HSE predicts that F<sub>6</sub>HfV (Fm-3m) (with the lattice vectors of HfNbF<sub>6</sub>) has a largest on-site spin moment of 2.726 μB.
HSE predicts that CoPbF6 (R-3) has a largest on-site spin moment of 3.238 μB.
HSEsol predicts that TiWS2Te2 (P-6m2) (-1% uniaxial strain along [11-20]) has a largest on-site spin moment of 0.054 μB.
HISS gives Ga<sub>3</sub>InSb<sub>5</sub>V (R3m) a largest on-site spin moment of 2.239 μB.
MS2 gives manganese(II) niobate (C2/m) a largest on-site spin moment of 4.426 μB.
mTASK predicts that erbium oxide fluoride (R-3m) has a largest on-site spin moment of 2.845 μB.
vdW-DF-C09 gives F<sub>6</sub>MnSr (R-3m) a largest on-site spin moment of 2.635 μB.
r2SCAN+rVV10 predicts that Br<sub>5</sub>ClRb<sub>2</sub>V<sub>2</sub> (Amm2) (remark: not the ground state) has a largest on-site spin moment of 2.606 μB.
r²SCAN predicts that FeGeF6 (R-3) has a largest on-site spin moment of 3.619 μB.
PBEsol+U predicts that stannite Ag<sub>2</sub>CoS<sub>4</sub>Sn has a largest on-site spin moment of 2.617 μB.
mBEEF predicts that Rb2VCl3F (Immm) (+2.4% uniaxial strain along [001], other dimensions held) (remark: not the ground state) has a largest on-site spin moment of 2.702 μB.
SCAN gives V3MoSe2Te6 (P3m1) a largest on-site spin moment of 1.410 μB.
r2SCAN+SOC gives NiSiO3 (R-3) a largest on-site spin moment of 1.673 μB and a largest absolute orbital contribution to an atom's magnetic moment of 0.079 μB.
r²SCAN predicts that RbScMnCl6 (P312) has a largest on-site spin moment of 4.569 μB.
CAM-B3LYP predicts that O<sub>6</sub>PbRuTe (P312) (under an applied pressure of 2.5 GPa) has a largest on-site spin moment of 1.334 μB.
HSE gives PbNi2Sn2O7 (I4/mmm) (remark: not the ground state) a largest on-site spin moment of 1.750 μB.
GGA-PBEsol predicts that ilmenite nickel titanium trioxide (R-3) (uniaxially strained by -1.5% along [0001]) (remark: not the ground state) has a largest on-site spin moment of 1.502 μB, an E<sub>strain</sub> of 1.426 meV/atom and a σ (uniaxial, tension positive) of -3.098 GPa. Measurements on unstrained NiTiO3 (ilmenite, R-3) find an ordered moment of 2.25 μB (for Ni).
HISS predicts that BaNi2Pb2O7 (I4/mmm) (on the lattice of BaNi2Sn2O7) has a largest on-site spin moment of 1.772 μB.
r²SCAN gives Mg3VO4 (P2/c) (-3.6% biaxial strain in the (100) plane, other dimensions held) a largest on-site spin moment of 2.194 μB and an average in-plane stress (tensile positive) of -17.73 GPa.
r²SCAN gives Na3VH6 (R-3) a largest on-site spin moment of 1.396 μB.
r2SCAN+rVV10 predicts that Mn<sub>2</sub>O<sub>6</sub>Zr (P-31m) (under an applied pressure of 7.5 GPa) (remark: not the ground state) has a largest on-site spin moment of 2.576 μB.
HSE12s predicts that CCo<sub>6</sub>In<sub>2</sub>N (Fm-3m) has a largest on-site spin moment of 1.595 μB.
r²SCAN gives Ag<sub>2</sub>BaMoS<sub>4</sub> (I222) (remark: not the ground state) a largest on-site spin moment of 1.284 μB.
r²SCAN gives CdMn2SnO6 (R3) (on the lattice of ZnMn2SnO6) a largest on-site spin moment of 3.986 μB.